Calculated properties

When NiPdPt2S8 (C2/m) is calculated with r2SCAN+rVV10 (remark: doubtful: it includes the strain energy of another functional's geometry), the alloy formation enthalpy from the R-3m parent compounds Pt3NiS8 and Pd3NiS8 is -0.252 meV/atom.